First-principles data

r²SCAN gives CrIr<sub>3</sub> (Pm-3m) (+1.5% [111] uniaxial strain, lateral dimensions fixed) a magnetic moment of 0.33 μB per atom. r²SCAN predicts that Cr<sub>4</sub>AgZnO<sub>8</sub> (F-43m) has a volume of 10.8 Å³ per atom. HSE06 gives HfNbMoS<sub>6</sub> (R3) (remark: not the ground state) a magnetic moment of 0.33 μB per atom. HSEsol gives NbRu<sub>5</sub>Ge<sub>4</sub> (P4/mmm) a volume of 13.5 Å³ per atom. r²SCAN predicts that Y<sub>3</sub>Pt<sub>2</sub>Ni<sub>3</sub> (P-62m) has a N(E) within ~0.2 eV of E<sub>F</sub> of 0.431 states/eV per atom. LDA predicts that TiSiO<sub>4</sub> (Cmmm) has an incompressibility of 276 GPa. HISS predicts that La<sub>10</sub>Ag<sub>8</sub>ZnCu (I4/mmm) has a calculated energy gap of 0.00 eV. PBEsol0 gives CSi5 (R32) (+1% biaxial strain in the (0001) plane) a calculated lowest direct band-gap energy E<sub>dir</sub> of 2.374 eV.